Simulation summary

r2SCAN+rVV10 predicts that AlBr₃ClCu [P1] has a normalized first moment of the occupied Cl 3p projected density of states about the VBM of -4.12 eV. r²SCAN predicts that cesium thallium tantalum oxide (CsTl₂TaO₄) [Imm2] has a minimum Ta–O interatomic distance of 1.85 Å, a minimum Tl–O interatomic distance of 2.42 Å and a minimum Cs–O interatomic distance of 3.00 Å. r2SCAN+rVV10 predicts that strontium cerium thorium phosphide (Sr₃Ce₂ThP₆) [C2/m] has a density of states effective mass for electrons of 21 m_e, a conduction band effective density of states Nc at 300 K of 2.4e+21 cm^-3, an energy offset of the second conduction band from the first of 0.00 eV, a mh* of 1.1 m_e, a density of states effective mass of holes of 1.8 m_e and a Nv at 300 K of 6e+19 cm^-3. r²SCAN predicts that H₂O₇P₂Yb [C2/c] has an E_f of -2.3 eV/atom. r2SCAN+rVV10 gives AgAu₂GeSe₄ [I222] an E_f of -0.1 eV/atom. r²SCAN predicts that KPb2OsO6 [P21/c] has a magnetization of 0.075 T and a spin polarisation P(EF) of 100 %. r2SCAN shifted to the HSE06 gap gives Ba2YbTaO6 [I4/m] a long-wavelength refractive index of 1.87, an ion-clamped dielectric constant of 3.50, a n(589 nm) of 1.89, a long-wavelength Δn of 0.001, an optical anisotropy Δn (589 nm) of 0.001 and an Abbe value of 66. r2SCAN shifted to the HSE06 gap predicts that potassium americium niobium oxide (KAmNb₄O₁₂) [Amm2] has a long-wavelength refractive index of 2.15, an ion-clamped dielectric constant of 4.61, a n(589 nm) of 2.21, a long-wavelength Δn of 0.051, an optical anisotropy Δn (589 nm) of 0.066 and an energy at which direct absorption first reaches 1 per micrometre of 3.64 eV. r²SCAN predicts that calcium iron boride (Ca₂Fe₅B₄) [Fmmm] has a DOS at the Fermi level of 0.40 per eV per atom. r2SCAN+rVV10 gives sodium barium gallium selenide (NaBaGaSe₃) [Pnma] a minimum Ga–Se interatomic distance of 2.35 Å, a minimum Na–Se interatomic distance of 2.83 Å and a minimum Ba–Se interatomic distance of 3.29 Å. r²SCAN predicts that scandium gold silicide (ScAuSi) [P6̄m2] has a plasma frequency of 1.47 eV, an rms Fermi velocity ⟨v_F²⟩^(1/2) of 3.86 ×10⁵ m/s, a ρ0 × λ of 112 ×10⁻¹⁶ Ω m², a plasma frequency along the direction where it is lowest of 1.19 eV, a max. plasma freq. of 1.60 eV and an electrical resistivity times electron mean free path (ρ·λ) for transport along the best axis of 108 ×10⁻¹⁶ Ω m². r²SCAN predicts that calcium rhodium iridium antimonide (Ca₂RhIrSb₂) [Ibam] has a number of electrons in occupied 5p states per Sb atom of 4.0 and a mean energy of the filled antimony 5p states measured from the Fermi level of -3.71 eV. r²SCAN gives titanium nickel nitride (Ti₄NiN₂) [Cmcm] a volume-specific absorption cross-section σ_abs/V of a small sphere in H₂O (400–700 nm) of 14 μm²/μm³ and a volume-specific absorption cross-section σ_abs/V of a small sphere in H₂O (700–1350 nm) of 5.2 μm²/μm³. r²SCAN gives Al₄Ge₉La₁₇N₃₃ [F4̄3m] a band gap pressure coefficient of 22.0 meV/GPa, a calculated dE_g/d ln V of -3.03 eV, a calculated volume deformation potential of the minimum direct band gap of -3.03 eV and a bulk modulus under hydrostatic loading of 137 GPa. r²SCAN gives KN₇P₄ [Pnma] a shear modulus G of 90.3 GPa, a Young's modulus of elasticity of 219 GPa, a negative ratio of transverse to axial strain of 0.21, a crystal density of 3.07 g/cm3, a bulk modulus under hydrostatic loading of 127 GPa and a universal anisotropic index of 0.15. r²SCAN gives Pd2PtAl2 [Cmc21] a N_4d(EF) of Pd in states/(eV·Pd atom) of 0.20, a N_5d(EF) of Pt in states/(eV·Pt atom) of 0.21 and a N_3p(EF) of Al in states/(eV·Al atom) of 0.28. r2SCAN+U predicts that cerium rhodium bromide (Ce₄RhBr₅) [C2/m] has a total magnetic moment per atom of 0.0 μ_B/atom. r2SCAN+rVV10 predicts that Ba₂CaAg₃Bi₄ intermetallic [P4̄m2] has a number of electrons in occupied 6p states per Bi atom of 4.2 and a mean energy of the filled bismuth 6p states measured from the Fermi level of -2.38 eV. r²SCAN predicts that V₂Rh₉Ir intermetallic [P4/mmm] has a volume-specific absorption cross-section σ_abs/V of a small sphere in H₂O (400–700 nm) of 5.9 μm²/μm³ and a volume-specific absorption cross-section σ_abs/V of a small sphere in H₂O (700–1350 nm) of 1.9 μm²/μm³. r2SCAN+rVV10 shifted to the HSE06 gap predicts that Br₆CuI₂Rb [P1̄] has a n(589 nm) at 31° from the a axis of 0.78, a n(589 nm) at 60° from c of 1.75 and an index of refraction at 38° to the b-axis for a wavelength of 589 nm of 2.77. r2SCAN+rVV10 predicts that ZnIn2Se4 [P3m1] has a number of electrons in occupied 3d states per Zn atom of 10, a normalized first moment of the occupied Zn 3d projected density of states about the VBM of -6.17 eV, a number of electrons in occupied 5s states per In atom of 1.0, a normalized first moment of the occupied In 5s projected density of states about the VBM of -6.74 eV, a number of electrons in occupied 5p states per In atom of 1.6 and a number of electrons in occupied 4p states per Se atom of 4.7. HSE06 predicts that PoRb₄S [R3̄m] has a calculated smallest direct gap of 2.27 eV, a calculated E_gap with SO coupling of 1.66 eV and a calculated direct gap Eg,dir with spin-orbit coupling included of 1.66 eV. r2SCAN+SOC gives calcium lanthanum bismuth oxide (Ca₂LaBiO₆) [P2₁/c] a spin-orbit-induced spin splitting in the valence band of 0.00 meV, a linear spin-splitting coefficient for holes of 0.00 eV Å, an energy separation of the spin-split conduction bands of 0.00 meV and a linear spin-splitting coefficient of the conduction band of 0.00 eV Å. r²SCAN predicts that CaYCuAg [F-43m] has a real part of the relative permittivity at 633 nm of -1.6 and a dielectric loss factor ε″ at 633 nm wavelength of 5.8.